Computed values

r²SCAN+U shifted to the HSE06 gap gives Sr2Ti2O5 (Cc, monoclinic) a static refractive index n(0) of 2.15, a clamped-ion dielectric permittivity ε(∞) of 4.60, a n(589 nm) of 2.44, a zero-frequency electronic birefringence Δn(0) of 0.093, a birefringence at 589 nm of 0.173 and a direct optical absorption onset E_onset at 1 μm⁻¹ of 1.57 eV.

r²SCAN+rVV10 predicts that C17H15ClCuN2O2 (P-1) has a H–C nearest-neighbor distance of 1.08 Å, a C–O nearest-neighbor distance of 1.27 Å, a N–C nearest-neighbor distance of 1.32 Å, a NN C–C separation of 1.36 Å, a Cu–O nearest-neighbor distance of 1.92 Å and a H–Cl nearest-neighbor distance of 2.47 Å.

DFT (r2SCAN) gives Zr3RhGa3 (Cmcm, orthorhombic) a N_4d(EF) of Zr in states/(eV·Zr atom) of 1.20, a N_4d(EF) of Rh in states/(eV·Rh atom) of 0.65, a N_4s(EF) of Ga in states/(eV·Ga atom) of 0.032 and a N_4p(EF) of Ga in states/(eV·Ga atom) of 0.23.

r²SCAN+U+rVV10 shifted to the HSE06 gap gives C2H8N2O7V2Zn2 (P21) a direct optical absorption onset E_onset at 1 μm⁻¹ of 4.72 eV, a theoretical energy difference ΔE (absorption onset minus band gap) of 0.04 eV, a direct optical absorption onset E_onset at 10 μm⁻¹ of 4.81 eV, an optical absorption coefficient for vertical transitions at a wavelength of 589 nm of 0.00 per μm and a limiting efficiency of a 0.5-micrometre-thick solar cell based on the direct absorption spectrum of 0.0 %.